Computed values

When ordered W0.875Mo0.125Se2 (P-6m2) is calculated with r2SCAN with spin–orbit coupling (remark: The undoped crystal's own electrons and holes change the coefficient by 10 μV/K or more up to 10¹⁸ per cm³ at 900 K, and the second set's often at heavier doping and lower temperature too. Those values hang on the gap, and on giving electrons and holes the same relaxation time. r2SCAN usually makes a gap too narrow. HSE06 gives these bands a gap of 1.40 eV), the S_undoped(600 K) is -95 μV/K and the S_undoped(900 K) is -63 μV/K.
We ran r2SCAN with spin–orbit coupling on SbS2 (C2/m) and found that its S_undoped(600 K) is 100 μV/K.